compound	system	functional	remark	principal ²⁷Al hyperfine value (smallest in size) [MHz]	principal ²⁷Al hyperfine value (middle in size) [MHz]	principal ²⁷Al hyperfine value (largest in size) [MHz]
wurtzite AlN	(Sc_Al + Ti_Al) complex, charge 0, spin 1/2, about Cs symmetry, nucleus: Al with 4 N at 1.85 to 1.90 Å, 3.19 Å from the atom with the most spin, mean of 2 alike	hybrid DFT (HSE06)	the isotropic part lacks core polarization	2.03	2.97	4.50